Simulation summary

magnesium molybdenum nitride (Mg3MoN3) (space group No. 63) (at 300 K) was studied in r2SCAN, where its single-grain lattice thermal conductivity κl (a axis, 100 nm grain) equals 5.7 W m⁻¹ K⁻¹, its b-axis lattice thermal conductivity of a single 100 nm grain equals 4.9 W m⁻¹ K⁻¹ and its grain-interior phonon thermal conductivity parallel to c at 100 nm grain size equals 6.0 W m⁻¹ K⁻¹.